Computed values

TASK run on FeIr3 (space group No. 221), Cu at the Fe position, 1 in 8 finished: density of states within about 0.4 eV of the Fermi energy = 0.859 states/eV per atom, spin polarisation of the electronic states near the Fermi level = 10.27 %, cell spin magnetic moment = 28.33 μB, largest single-site spin moment (m_max) = 3.461 μB